PET-OMat-S (machine-learned potential) predicts that Al3In5P2Sb6 in Pm has a transverse speed of sound in a polycrystal of 2.218 km/s and an elastic Debye temperature of 233.6 K. Measurements on Ni2GeO4 (Fd-3m) find an ordered moment of 2.2 μB (spinel, for Ni, neutron diffraction). BLYP predicts that Ni2GeO4 in Fd-3m has a largest spin moment on one atom of 1.551 μB.